Computed values

Task: estimate the DFT-r2SCAN result for BaSi<sub>6</sub> on top of InAlAs<sub>2</sub>(110).
Answer: interface energy -0.23 J/m²

Q: What does DFT-r2SCAN give for Mo<sub>2</sub>N on top of AlP(110)?
A: The interface energy is 1.56 J/m².

Task: estimate the DFT-r2SCAN result for HfIr<sub>3</sub> on top of Ge(111).
Answer: interface energy 1.01 J/m²

Task: estimate the DFT-r2SCAN result for YIr on top of ZnO(000-1).
Answer: interface energy -2.36 J/m²